Computed values

At the DFT-PBE level, tetragonal Sr2ZrPbO6 (P4/mmm, no. 123) shows an average electron effective mass of 0.21 m_e. At the DFT-r2SCAN level, AlPb2NbO6 (Amm2) (Amm2 order with 67% unlike pairs) shows a formation energy of -2.33 eV/atom. According to LAK, trigonal Sb2PCl (P3m1, no. 156) (under 3 GPa pressure) (remark: doubtful) has an average DOS within approximately ±0.4 eV of the Fermi level of 0.297 states/eV per atom. At the DFT-PBEsol level, tetragonal ordered Ta0.5Nb0.5C (P4/mmm, no. 123) (+0.75% equibiaxial strain in (110)) shows a length of lattice vector a of 3.150 angstrom, a unit-cell edge length c of 4.475 angstrom, a density ρ of 11.14 g cm⁻³, a ⟨dNN⟩ of 2.216 angstrom, a shortest C–neighbor distance in the first coordination shell of 2.216 angstrom and a maximum distance from C to its first-shell neighbors of 2.238 angstrom. According to PET-OMat-S (machine-learned potential), SrIn2Ag (P4/mmm) (+1.5% uniaxial strain along [100]) has a min. optical phonon freq. at Γ (imag. as negative) of 63.65 cm⁻¹. According to DFT-HSE06, cubic potassium chlorostannate (Fm-3m, no. 225) (+2.4% strain along the [110] axis, no transverse cell relaxation) has a theoretical bandgap energy of 3.66 eV. According to GFN1-xTB (tight binding), rutile titanium(IV) oxide (P42/mnm, no. 136) (-0.5% equibiaxial strain in (001)) has a strain energy of 0.361 meV atom⁻¹ and a mean in-plane stress σ∥ (positive = tensile) of -1.257 GPa. At the DFT-PBE level, Pb2TiSnO6 (Pmm2) shows a density ρ of 8.140 g cm⁻³, a ⟨dNN⟩ of 2.065 angstrom, a length of lattice vector a of 4.034 angstrom, a unit-cell edge length b of 8.002 angstrom, a unit-cell edge length c of 4.278 angstrom and an average nearest-neighbor distance at the 12-coordinate Pb site of 2.934 angstrom.